Crystal & Symmetry & Method & Result \\
\hline
HgPuO$_4$ & No. 14 & r²SCAN+U & NN Pu–O separation 1.86 angstrom; NN Hg–O separation 2.00 angstrom \\
CmNiPb & No. 62 & DFT (r2SCAN) & NN Ni–Pb separation 2.66 angstrom; minimum Cm–Ni interatomic distance 2.95 angstrom \\